Simulation summary

When a technetium substitutional on indium in bixbyite In₂O₃ (space group Ia-3, cubic) (charge +3, spin 1/2, on the In site with 6 O at a mean 2.19 Å, about C2 symmetry, nucleus: In with 5 O at 2.08 to 2.20 Å, 3.48 Å from the atom with the most spin, mean of 2 alike) is calculated with DD-PBE0 on HSE06 geometries (remark: the sign means little, as η is near 1), the CQ(¹¹⁵In) is 79.3 MHz.
We ran HSE06 on In on Hf's site next to Zr on Hf's site in monoclinic HfO2 (space group P21/c) (charge +1, spin 1, about C1 symmetry, nucleus: In with 6 O at 2.08 to 2.33 Å, part of the defect, 2.2 Å from the atom with the most spin) and found that its CQ(¹¹⁵In) is 125 MHz, its ηQ is 0.87, its integrated spin magnetization in the atom's Voronoi volume is -0.003 electrons, its integrated s spin density inside the atomic PAW sphere is -0.008 electrons, its site-projected net spin of p character (PAW sphere) is -0.008 electrons and its atomic d spin population ρd (PAW sphere) is 0.007 electrons.
We ran DD-PBE0 on HSE06 geometries on a complex of an indium substitutional on gallium and an oxygen vacancy in beta-Ga₂O₃ (space group C2/m, monoclinic) (charge +1, spin 1/2, on the Ga site with 4 O at a mean 1.84 Å and the O site with 3 Ga at a mean 1.91 Å, about Cs symmetry, nucleus: In with 3 O at 2.05 to 2.07 Å, part of the defect and with the most spin) (remark: this charge is never the stable one) and found that its CQ(¹¹⁵In) is 86.7 MHz and its integrated spin magnetization in the atom's Voronoi volume is 0.441 electrons.
When Ca on Ga's site next to In on Ga's site in wurtzite GaN (space group P63mc) (charge +1, spin 1, about Cs symmetry, nucleus: In with 4 N at 2.08 to 2.12 Å, part of the defect, 4.83 Å from the atom with the most spin) is calculated with HSE06, the CQ(¹¹⁵In) is -73.4 MHz, the ηQ is 0.55 and the integrated spin magnetization in the atom's Voronoi volume is 0.000 electrons.